Simulation summary

When HCOOH* + Cl* → HCOO* + HCl* on Rh(111) (6.0 Cl/nm² precoverage) (slab area 1.01 × 10⁻¹⁴ cm² per cell) is calculated with rev-vdW-DF2, the O-H distance in the transition state (breaking bond) is 2.56 Å, the H-Cl distance in the transition state (forming bond) is 1.31 Å, the magnitude of the transition state's imaginary frequency (rigid slab) is 268 cm-1, the net Bader charge on the adsorbate in the transition state is -0.39 e and the zero-point correction to the forward barrier is -0.10 eV.

When the reaction MoO(OH)F2* → MoO2F2* + H* on Mo(110) is calculated with rev-vdW-DF2, the O-H distance in the transition state (breaking bond) is 1.28 Å, the magnitude of the transition state's imaginary frequency (rigid slab) is 1459 cm-1, the net Bader charge on the adsorbate in the transition state is -1.88 e and the zero-point correction to the forward barrier is -0.19 eV.

When the loss of one H atom from adsorbed COOH to the Ru(10-11) surface, leaving CO2* and H* is calculated with rev-vdW-DF2, the O-H distance in the transition state (breaking bond) is 1.40 Å, the magnitude of the transition state's imaginary frequency (rigid slab) is 1248 cm-1, the net Bader charge on the adsorbate in the transition state is -0.69 e and the zero-point correction to the forward barrier is -0.20 eV.

We ran rev-vdW-DF2 on the dissociation of adsorbed OH into adsorbed H and O on W(110) and found that its O-H distance in the transition state (breaking bond) is 1.16 Å, its magnitude of the transition state's imaginary frequency (rigid slab) is 1047 cm-1, its net Bader charge on the adsorbate in the transition state is -0.86 e and its zero-point correction to the forward barrier is -0.17 eV.

We ran rev-vdW-DF2 on H2O* + I* → HI* + OH* on Si-terminated tetragonal MoSi2(112) and found that its O-H distance in the transition state (breaking bond) is 1.35 Å, its H-I distance in the transition state (forming bond) is 1.82 Å, its magnitude of the transition state's imaginary frequency (rigid slab) is 406 cm-1, its net Bader charge on the adsorbate in the transition state is -0.76 e and its zero-point correction to the forward barrier is -0.16 eV.

When COOH* ⟶ CO2* + H* at the Si-terminated (011) facet of PtSi (lattice constants b < a < c) is calculated with rev-vdW-DF2, the O-H distance in the transition state (breaking bond) is 1.28 Å, the magnitude of the transition state's imaginary frequency (rigid slab) is 1420 cm-1, the net Bader charge on the adsorbate in the transition state is -0.72 e and the zero-point correction to the forward barrier is -0.17 eV.